Calculated properties

Task: estimate the vdW-DF-cx result for vacancy-ordered double perovskite K₂PtBr₆ (space group #225).
Answer: computed lowest direct band-gap energy E_dir 0.773 eV

Q: What does hybrid DFT (HSE06) give for Na₂Sb₄O₁₁ (space group #167) (under biaxial strain of +2% in the (10-10) plane)?
A: The computed lowest direct band-gap energy E_dir is 2.435 eV.

Measurements on unstrained LaCuOSe (ZrCuSiAs type, P4/nmm) find a band gap of 2.8 eV.
Q: What does WC give for LaCuOSe (space group #129) (under biaxial strain of +2% in the (001) plane)?
A: The computed lowest direct band-gap energy E_dir is 1.313 eV.

Task: estimate the DFT (r2SCAN) result for HfWO₅ (space group #5) (under biaxial strain of +2.4% in the (100) plane).
Answer: computed lowest direct band-gap energy E_dir 2.731 eV